Simulation summary

CsCl-type YCd was studied in PBEsol + Boltzmann transport with electron-phonon scattering (remark: the same calculation in r2SCAN missed its lab check), where its intrinsic (phonon-limited) resistivity ρ at 295 K equals 40.9 μΩ·cm and its carrier mean free path of the electrons at 295 K, as the ρλ product over the electron-phonon resistivity equals 2.99 nm.
Within r²SCAN + Boltzmann transport with electron-phonon scattering, LuPb3 (Pm-3m) (remark: this method missed its lab check; the phonons aren't converged) is found to have an intrinsic (phonon-limited) resistivity ρ at 295 K of 31.9 μΩ·cm and a carrier mean free path of the electrons at 295 K, as the ρλ product over the electron-phonon resistivity of 3.11 nm.
tetragonal CaCu2Ge2 (I4/mmm, no. 139) was studied in RPBE + Boltzmann transport (remark: the same calculation in r2SCAN missed its lab check), where its electrical resistivity due to phonon scattering at 295 K, current along a equals 14.3 μΩ·cm, its electron-phonon resistivity at 295 K along [001] equals 7.55 μΩ·cm and its average electrical resistivity over crystal directions at 295 K, phonon scattering only equals 11.0 μΩ·cm.
Within PBEsol + Boltzmann transport with electron-phonon scattering, CsCl-type LuPd (Pm-3m, no. 221) (remark: the same calculation in r2SCAN missed its lab check; the phonons aren't converged) is found to have an intrinsic (phonon-limited) resistivity ρ at 295 K of 7.92 μΩ·cm and a carrier mean free path of the electrons at 295 K, as the ρλ product over the electron-phonon resistivity of 10.5 nm.
breithauptite (NiSb) (P63/mmc) was studied in PBEsol + Boltzmann transport with electron-phonon scattering (remark: the same calculation in r2SCAN missed its lab check; may not be converged), where its electrical resistivity due to phonon scattering at 295 K, current along a equals 7.90 μΩ·cm, its electron-phonon resistivity at 295 K along [001] equals 10.3 μΩ·cm, its 295 K lattice-scattering resistivity ρ_ph (harmonic mean over the three principal axes) equals 8.58 μΩ·cm and its carrier mean free path of the electrons at 295 K, as the ρλ product over the electron-phonon resistivity equals 11.1 nm.
Within r²SCAN + spin-orbit coupling + Boltzmann transport, orthorhombic lutetium monosilicide (LuSi) (Cmcm, no. 63) (remark: the same calculation in r2SCAN missed its lab check) is found to have an electrical resistivity due to phonon scattering at 295 K, current along a of 51.4 μΩ·cm, an electrical resistivity due to phonon scattering at 295 K, current along b of 31.1 μΩ·cm, an electron-phonon resistivity at 295 K along [001] of 9.42 μΩ·cm and an average electrical resistivity over crystal directions at 295 K, phonon scattering only of 19.0 μΩ·cm.
orthorhombic nickel monosilicide (NiSi) (Pmmn, no. 59) (cell chosen so that a < b) was studied in PBEsol + Boltzmann transport (remark: the same calculation in r2SCAN missed its lab check), where its electrical resistivity due to phonon scattering at 295 K, current along a equals 11.3 μΩ·cm, its electrical resistivity due to phonon scattering at 295 K, current along b equals 10.9 μΩ·cm, its electron-phonon resistivity at 295 K along [001] equals 6.83 μΩ·cm and its average electrical resistivity over crystal directions at 295 K, phonon scattering only equals 9.18 μΩ·cm.
hexagonal rhenium diboride was studied in r²SCAN + Boltzmann transport (remark: this method missed its lab check), where its electrical resistivity due to phonon scattering at 295 K, current along a equals 12.4 μΩ·cm, its electron-phonon resistivity at 295 K along [001] equals 2.89 μΩ·cm and its average electrical resistivity over crystal directions at 295 K, phonon scattering only equals 5.91 μΩ·cm.
Pd3In (Pm-3m) was studied in RPBE + Boltzmann transport with electron-phonon scattering (remark: the same calculation in r2SCAN missed its lab check), where its intrinsic (phonon-limited) resistivity ρ at 295 K equals 12.2 μΩ·cm and its carrier mean free path of the electrons at 295 K, as the ρλ product over the electron-phonon resistivity equals 8.55 nm.
Within RPBE + Boltzmann transport, Pt2Mo-type VNi2 (Immm) (remark: the same calculation in r2SCAN missed its lab check) is found to have an electrical resistivity due to phonon scattering at 295 K, current along a of 11.1 μΩ·cm, an electrical resistivity due to phonon scattering at 295 K, current along b of 14.7 μΩ·cm, an electron-phonon resistivity at 295 K along [001] of 45.8 μΩ·cm and an average electrical resistivity over crystal directions at 295 K, phonon scattering only of 16.7 μΩ·cm.
tetragonal ZrNi2Si2 (I4/mmm, no. 139) was studied in RPBE + Boltzmann transport (remark: the same calculation in r2SCAN missed its lab check), where its electrical resistivity due to phonon scattering at 295 K, current along a equals 17.1 μΩ·cm, its electron-phonon resistivity at 295 K along [001] equals 9.35 μΩ·cm and its average electrical resistivity over crystal directions at 295 K, phonon scattering only equals 13.4 μΩ·cm.
HfCuGe2 (P4/nmm) was studied in r²SCAN + Boltzmann transport with electron-phonon scattering (remark: this method missed its lab check), where its electrical resistivity due to phonon scattering at 295 K, current along a equals 17.7 μΩ·cm, its electron-phonon resistivity at 295 K along [001] equals 36.0 μΩ·cm, its 295 K lattice-scattering resistivity ρ_ph (harmonic mean over the three principal axes) equals 21.3 μΩ·cm and its carrier mean free path of the electrons at 295 K, as the ρλ product over the electron-phonon resistivity equals 6.35 nm.
Within PBEsol + Boltzmann transport with electron-phonon scattering, orthorhombic potassium (K) (Cmcm, no. 63) (axes labelled in order of increasing length, a to c) (remark: in the main functional it relaxed into a higher symmetry) is found to have an electrical resistivity due to phonon scattering at 295 K, current along a of 5.27 μΩ·cm, an electrical resistivity due to phonon scattering at 295 K, current along b of 5.27 μΩ·cm, an electron-phonon resistivity at 295 K along [001] of 5.30 μΩ·cm, a 295 K lattice-scattering resistivity ρ_ph (harmonic mean over the three principal axes) of 5.28 μΩ·cm and a carrier mean free path of the electrons at 295 K, as the ρλ product over the electron-phonon resistivity of 41.3 nm.
cubic PtAg3 (Pm-3m, no. 221) was studied in r²SCAN + spin-orbit coupling + Boltzmann transport (remark: the same calculation in r2SCAN missed its lab check), where its intrinsic (phonon-limited) resistivity ρ at 295 K equals 2.90 μΩ·cm, its intrinsic (phonon-limited) resistivity ρ at 373 K equals 3.68 μΩ·cm and its intrinsic (phonon-limited) resistivity ρ at 673 K equals 6.64 μΩ·cm.